Calculated properties

* trigonal Al₂TbSi₂ [P-3m1]: r2SCAN ħΩ_p 4.7 eV, Fermi-surface rms of the electron group velocity 0.75 ×10⁶ m/s, ω_log 20 meV, coupling-weighted RMS phonon energy 28 meV, EPC constant λ × second moment of the phonon energy ⟨ω²⟩ 220 meV², phonon energy ħω where cumulative λ(ω) reaches λ/2 20 meV
* tetragonal Al₂SbP [P-4m2]: r²SCAN and r²SCAN+rVV10 ion-clamped dielectric constant 8.91, ionic contribution to the dielectric constant 1.85, refractive index n 2.99, optical anisotropy Δn 0.047, optical reflectivity at photon energies below E_g 0.248, electronic polarizability 17.0 Å³ per formula unit